DFT results

PET-OMat-S (machine-learned potential) gives HfTi$_3$N$_2$ [P4mm] an enthalpy of formation of -1.2 eV per atom. r²SCAN gives TlVF$_8$ [Amm2] a V/N of 13 Å3/atom. MN15-L gives Ru$_8$Si [I4/mmm] a N(E) within ~0.2 eV of E$_F$ of 0.882 states/eV per atom. LDA predicts that Y$_4$Ir$_7$Ge$_6$ [Im$\bar{3}$m] (remark: doubtful: it includes the strain energy of another functional's geometry) has an enthalpy of formation of -0.9 eV per atom.